Simulation summary

r²SCAN gives Sc₂Ir₂GaAl₃ in Cm, monoclinic an E_f of -0.88 eV atom⁻¹.
r²SCAN gives Al₆Am₄O₁₂Te in I4̄3m, cubic an E_f of -3.06 eV atom⁻¹.
r²SCAN gives Sr₂CaMg₂ in P4/mbm, tetragonal an E_f of -0.01 eV atom⁻¹.
r²SCAN+U predicts that Ca₂Fe(BO₃)₂ in C2/m, monoclinic has an E_f of -2.81 eV atom⁻¹.
r²SCAN gives Ca₂NiRhGa in Imm2, orthorhombic an E_f of -0.50 eV atom⁻¹.
r²SCAN gives Pt₇Ga in Fm3̄m, cubic an E_f of -0.23 eV atom⁻¹.
r²SCAN predicts that SrCaZr8(PO4)12 in P-1 has an E_f of -3.02 eV atom⁻¹.
r²SCAN gives LiPmGeO₄ in Pbcn, orthorhombic an E_f of -2.70 eV atom⁻¹.
r²SCAN+rVV10 predicts that Na₂PbGeBr₆ in R3, rhombohedral has an E_f of -1.17 eV atom⁻¹.
r²SCAN predicts that Na₄In₃AlS₈ in R3̄m, rhombohedral has an E_f of -1.16 eV atom⁻¹.
r²SCAN gives half-Heusler LiAlSn an E_f of -0.23 eV atom⁻¹.
r²SCAN gives Lu₃Os₄Si₁₃ in Pm3̄n, cubic an E_f of -0.43 eV atom⁻¹.
r²SCAN+rVV10 gives Rb3ErSc2S6 in C2/m an E_f of -2.07 eV atom⁻¹.
r²SCAN+rVV10 predicts that TlScSn₂Br₈ in P1̄, triclinic has an E_f of -1.19 eV atom⁻¹.
r²SCAN+rVV10 gives KSrBr3 in R-3 an E_f of -2.22 eV atom⁻¹.
r²SCAN predicts that YRh₂Ir in R3̄m, rhombohedral has an E_f of -0.58 eV atom⁻¹.
r²SCAN+rVV10 gives NaGa2I8 in C2/m an E_f of -0.61 eV atom⁻¹.
r²SCAN gives CaAg₅Sn₂ in Immm, orthorhombic an E_f of -0.11 eV atom⁻¹.
r²SCAN+rVV10 gives PtPb₃Bi in P4₂/mnm, tetragonal an E_f of -0.16 eV atom⁻¹.
r²SCAN+rVV10 gives KGaPaBr₆ in P3̄1c, trigonal an E_f of -1.50 eV atom⁻¹.
r²SCAN+rVV10 predicts that C9H11FN2O3 in P-1 has an E_f of -0.40 eV atom⁻¹.
r²SCAN gives Sr₂Rh₃ZnSn₄ in P4̄m2, tetragonal an E_f of -0.58 eV atom⁻¹.
r²SCAN+rVV10 predicts that SrTa₃Se₆ in P6₃/mcm, hexagonal has an E_f of -1.23 eV atom⁻¹.
r²SCAN+rVV10 gives C₈H₈CdN₄S₂ in C2/c, monoclinic an E_f of -0.07 eV atom⁻¹.
r²SCAN+U predicts that K₂Co(HPO₃)₂·2H₂O in C2/m, monoclinic has an E_f of -1.67 eV atom⁻¹.
r²SCAN predicts that YNi2Ga3 in Cmcm has an E_f of -0.58 eV atom⁻¹.
r²SCAN+rVV10 gives BaLaAuS₃ in Pnma, orthorhombic an E_f of -1.89 eV atom⁻¹.
r²SCAN gives ZrNiIn in P6̄2m, hexagonal an E_f of -0.48 eV atom⁻¹.
r²SCAN predicts that MgTa6C3S6 in C2/m has an E_f of -1.13 eV atom⁻¹.
r²SCAN predicts that SrHfSi2O7 in P21/c has an E_f of -3.37 eV atom⁻¹.
r²SCAN gives BaPdPtGa₂ in I4̄m2, tetragonal an E_f of -0.78 eV atom⁻¹.
r²SCAN+rVV10 predicts that La₆Au₂PN in P2₁/c, monoclinic has an E_f of -1.01 eV atom⁻¹.